[PBEsol on HSE06 geometries] quartz (silica) (P3_221), complex of a H interstitial and P incorporated on the Si sublattice (H_i–P_Si), charge +1, spin 1/2, about C1 symmetry, nucleus: O with 1 P at 1.55 Å and 1 Si at 1.68 Å, 1.55 Å from the atom with the most spin (remark: this charge is never the stable one): isotropic ¹⁷O hyperfine coupling a = -21.0 MHz, axial ¹⁷O hyperfine coupling b (A∥ = a + 2b) = -19.5 MHz, quadrupole coupling eQVzz/h of ¹⁷O = -6.17 MHz, net spin on the atom (in its Voronoi cell) = 0.108 electrons